Pt4SiGe3 (space group Cm) / DFT (r2SCAN) / electronic density of states near the Fermi level (within about 0.2 eV) 0.332 states/eV per atom
tetragonal LaAuZnGa2 (space group I-4m2, #119) / AM05 / electronic density of states near the Fermi level (within about 0.2 eV) 0.356 states/eV per atom
tetragonal Pt2Pd3 (space group I4/mmm, #139) / rev-vdW-DF2 / electronic density of states near the Fermi level (within about 0.2 eV) 1.921 states/eV per atom
orthorhombic LuGeBi (space group Cmcm, #63) / PBEsol+U+D3(BJ) / electronic density of states near the Fermi level (within about 0.2 eV) 0.368 states/eV per atom
orthorhombic MnCo2Sn3 (space group Cmmm, #65) / r2SCAN+rVV10 / electronic density of states near the Fermi level (within about 0.2 eV) 0.582 states/eV per atom / electron spin polarization in an energy window around EF -2.81 % / maximum local spin moment 3.380 Bohr magnetons
tetragonal Os6AlSi (space group P4/mmm, #123) / hybrid DFT (HSE06) / electronic density of states near the Fermi level (within about 0.2 eV) 1.116 states/eV per atom
tetragonal LaRuIrB2 (space group I-4m2, #119), at the lattice parameters of LaRuCoB2 / DFT (LDA) / electronic density of states near the Fermi level (within about 0.2 eV) 0.498 states/eV per atom
cubic La2ZnSi (space group Fm-3m, #225), at the lattice parameters of La2AgSi / optB88-vdW / electronic density of states near the Fermi level (within about 0.2 eV) 0.741 states/eV per atom / mean carrier speed at the Fermi energy 3.515 10⁵ m/s